Mg3Sn2ZnO6 (Pm), neutral O vacancy (next to 1 Mg and 3 Sn), 24-atom cell, from the pure elements by MACE-MPA-0+D3(BJ) (machine-learned potential) → ΔE_f 3.8 eV
Nb4Pt5Ge5 (P1, No. 1), neutral Ge vacancy (4-fold site), 28-atom supercell, referenced to the pure elements by r2SCAN → ΔE_f 4.2 eV